CaNi8Zn15 in Cm, monoclinic / r2SCAN / volume 13.6 Å³/atom
VW6MnZn8Al16 in Pm, monoclinic / r2SCAN+rVV10 / volume 14.4 Å³/atom
Zr4Mn3Fe3Ni2 in P-6m2, hexagonal / r2SCAN / volume 15.4 Å³/atom
In5Os(BO3)6 in P321, trigonal / r2SCAN / volume 10.3 Å³/atom
HoScSe in P4/nmm, tetragonal / r2SCAN / volume 24.5 Å³/atom
KPb5ScO12 in C2/m / r2SCAN+rVV10 / volume 15.7 Å³/atom
Pd5B in P21/c / r2SCAN / volume 13.8 Å³/atom
Sr3Ti2Ta2O12 in Pn-3m / HSE06 / volume 12.7 Å³/atom
SrPdO3 in Pnma, orthorhombic / r2SCAN / volume 12.4 Å³/atom
Ni29Al5P5 in P4mm, tetragonal / r2SCAN / volume 11.1 Å³/atom
K2CuAs in Cmcm / HSE06 / volume 28.4 Å³/atom
ZnBe2Te3 in P6_1, hexagonal / r2SCAN+rVV10 / volume 24.2 Å³/atom